* aqueous conversion of [Ce(NCS)(H2O)7]²⁺ (dodecahedral, doublet, ligand bound by 1 N) to [Ce(NCS)(H2O)8]²⁺ (capped square antiprismatic, doublet, ligand bound by 1 N), balanced by liquid water; ligand, in any protonation state: thiocyanate: ωB97M-V/SMD//B3LYP-D4 with no outer waters (remark: not checked against measurements) standard Gibbs free energy change at 25 °C 0.2 kJ/mol
* aqueous conversion of [As(C2O4)(OH)2]⁻ (seesaw, singlet, ligand bound by 2 carboxyl O) to [AsO(C2O4)]⁻ (trigonal pyramidal, singlet, ligand bound by 2 carboxyl O), balanced by liquid water; ligand, in any protonation state: oxalate: LC-ωPBE-D3(BJ)/SMD//B3LYP-D4 with no outer waters (remark: not checked against measurements) standard Gibbs free energy change at 25 °C 11.7 kJ/mol
* the aqueous conversion of [Ge(C3H2O4)(H2O)] (trigonal pyramidal, singlet, ligand bound by 2 carboxyl O) to [Ge(C3H3O4)(OH)(H2O)] (trigonal pyramidal, singlet, ligand bound by 1 carboxyl O, protonated at carboxyl O), balanced by liquid water; ligand, in any protonation state: malonate: r2SCAN-D4/SMD//B3LYP-D4 with no outer waters (remark: not checked against measurements) standard Gibbs free energy change at 25 °C 9.3 kJ/mol
* aqueous conversion of [Ca(C6H6O7)(H2O)5] (dodecahedral, singlet, ligand bound by 1 alcohol OH and 2 carboxyl O, protonated at carboxyl O and coordinated alcohol O) to [Ca(C6H6O7)(H2O)6] (capped octahedral, singlet, ligand bound by 1 carboxyl O, protonated at alcohol O and carboxyl O), balanced by liquid water; ligand, in any protonation state: citrate: LC-ωPBE-D3(BJ)/SMD//B3LYP-D4 with no outer waters (remark: not checked against measurements) standard Gibbs free energy change at 25 °C 20.8 kJ/mol
* aqueous conversion of [Pt(C2H7NO)2]²⁺ (square planar, singlet, ligand bound by 2 alcohol OH and 2 amine N, protonated at coordinated alcohol O ×2) to [Pt(C2H7NO)2(H2O)]²⁺ (square planar, singlet, ligand bound by 1 alcohol OH and 2 amine N, protonated at alcohol O and coordinated alcohol O), balanced by liquid water; ligand, in any protonation state: ethanolamine: PBE0-D3(BJ)/SMD//B3LYP-D4 with no outer waters (remark: not checked against measurements) standard Gibbs free energy change at 25 °C 5.3 kJ/mol
* aqueous conversion of [Fe(C2H8N2)2(H2O)2]²⁺ (octahedral, quintet, ligand bound by 4 amine N) to [Fe(C2H8N2)2(H2O)2]²⁺ (octahedral, singlet, ligand bound by 4 amine N), ligand, in any protonation state: ethylenediamine: ωB97M-V/SMD//B3LYP-D4 with 12 explicit outer waters and a learned potential's vibrations (remark: not checked against measurements; unsure by about 10 kJ/mol) standard Gibbs free energy change at 25 °C 25.0 kJ/mol
* aqueous conversion of [Bi(C4H3O6)(H2O)3] (roughly octahedral, singlet, ligand bound by 1 alcohol O and 2 carboxyl O, protonated at alcohol O) to [Bi(C4H3O6)(H2O)4] (capped trigonal prismatic, singlet, ligand bound by 1 alcohol O and 2 carboxyl O, protonated at alcohol O), balanced by liquid water; ligand, in any protonation state: L-tartrate: r2SCAN-D4/SMD//B3LYP-D4 with no outer waters (remark: not checked against measurements) standard Gibbs free energy change at 25 °C 3.2 kJ/mol
* the aqueous conversion of [Ta(C2H4O2)(OH)4]⁻ (distorted octahedral, singlet, ligand bound by 2 alcohol O) to [Ta(C2H5O2)(OH)5]⁻ (octahedral, singlet, ligand bound by 1 alcohol O, protonated at alcohol O), balanced by liquid water; ligand, in any protonation state: ethylene glycol: r2SCAN-D4/SMD//B3LYP-D4 with no outer waters (remark: not checked against measurements) standard Gibbs free energy change at 25 °C 15.0 kJ/mol
* aqueous conversion of [Pb(C4H3O6)(H2O)]⁻ (distorted seesaw, singlet, ligand bound by 1 alcohol O, 1 alcohol OH and 1 carboxyl O, protonated at coordinated alcohol O) to [Pb(C4H3O6)]⁻ (trigonal pyramidal, singlet, ligand bound by 1 alcohol O and 2 carboxyl O, protonated at alcohol O), balanced by liquid water; ligand, in any protonation state: L-tartrate: ωB97M-V/SMD//B3LYP-D4 with no outer waters (remark: not checked against measurements) standard Gibbs free energy change at 25 °C -13.9 kJ/mol
* the aqueous conversion of [Te(H2PO4)(OH)3] (seesaw, singlet, ligand bound by 1 phosphoryl O, protonated at phosphoryl O ×2) to [Te(H2PO4)(OH)3(H2O)2] (octahedral, singlet, ligand bound by 1 phosphoryl O, protonated at phosphoryl O ×2), balanced by liquid water; ligand, in any protonation state: phosphate: LC-ωPBE-D3(BJ)/SMD//B3LYP-D4 with no outer waters (remark: not checked against measurements) standard Gibbs free energy change at 25 °C 23.6 kJ/mol
* aqueous conversion of [Sc(C2H4NO2)(OH)(H2O)4]⁺ (pentagonal bipyramidal, singlet, ligand bound by 1 amine N and 1 carboxyl O) to [Sc(C2H5NO2)(OH)2(H2O)3]⁺ (octahedral, singlet, ligand bound by 1 carboxyl O, protonated at amine N), balanced by liquid water; ligand, in any protonation state: glycinate: PBE0-D3(BJ)/SMD//B3LYP-D4 with no outer waters (remark: not checked against measurements) standard Gibbs free energy change at 25 °C 4.1 kJ/mol
* aqueous conversion of [Cu(NH2OH)3(H2O)3]²⁺ (octahedral, doublet, ligand bound by 1 O on N and 2 amine N, protonated at O on N ×2 and amine N) to [Cu(NH2OH)3(H2O)2]²⁺ (square pyramidal, doublet, ligand bound by 2 O on N and 1 amine N, protonated at O on N and amine N ×2), balanced by liquid water; ligand, in any protonation state: hydroxylamine: PBE0-D3(BJ)/SMD//B3LYP-D4 with no outer waters (remark: not checked against measurements) standard Gibbs free energy change at 25 °C 4.2 kJ/mol
* the aqueous conversion of [Zn(C10H13N2O8)]⁻ (octahedral, singlet, ligand bound by 2 amine N and 4 carboxyl O, protonated at carboxyl O) to [Zn(C10H13N2O8)(H2O)]⁻ (octahedral, singlet, ligand bound by 2 amine N and 3 carboxyl O, protonated at carboxyl O), balanced by liquid water; ligand, in any protonation state: ethylenediaminetetraacetate: ωB97M-V/SMD//B3LYP-D4 with 12 explicit outer waters and a learned potential's vibrations (remark: not checked against measurements; unsure by about 10 kJ/mol) standard Gibbs free energy change at 25 °C 25.0 kJ/mol
* aqueous conversion of [Ti(C2O4)2(OH)(H2O)]⁻ (distorted octahedral, singlet, ligand bound by 4 carboxyl O) to [Ti(C2O4)2(OH)(H2O)2]⁻ (pentagonal bipyramidal, singlet, ligand bound by 4 carboxyl O), balanced by liquid water; ligand, in any protonation state: oxalate: LC-ωPBE-D3(BJ)/SMD//B3LYP-D4 with no outer waters (remark: not checked against measurements) standard Gibbs free energy change at 25 °C 28.0 kJ/mol
* aqueous conversion of [Mg(C6H4O2)(OH)(H2O)2]⁻ (trigonal bipyramidal, singlet, ligand bound by 2 phenolic O) to [Mg(C6H4O2)(OH)(H2O)]⁻ (tetrahedral, singlet, ligand bound by 2 phenolic O), balanced by liquid water; ligand, in any protonation state: catecholate: r2SCAN-D4/SMD//B3LYP-D4 with no outer waters (remark: not checked against measurements) standard Gibbs free energy change at 25 °C 7.7 kJ/mol
* aqueous conversion of [Ru(C2H7NO)(OH)(H2O)4]⁺ (octahedral, singlet, ligand bound by 1 amine N, protonated at alcohol O) to [Ru(C2H6NO)(H2O)4]⁺ (octahedral, singlet, ligand bound by 1 alcohol O and 1 amine N), balanced by liquid water; ligand, in any protonation state: ethanolamine: PBE0-D3(BJ)/SMD//B3LYP-D4 with no outer waters (remark: not checked against measurements) standard Gibbs free energy change at 25 °C -6.5 kJ/mol